PBE gives trigonal MgCd2O3 (P-3m1, No. 164) (+2% biaxial strain in the (0001) plane) a strain perpendicular to the (0001) plane of -1.553 %.

PBEsol gives PdPtGeSi (Pm) (at 5 GPa) a cell parameter a of 5.632 Å, a b of 3.538 Å, a c of 6.000 Å, a density of 11.17 g/cc, an average nearest-neighbor distance of 2.446 Å and a d_min(Ge–first shell) of 2.468 Å.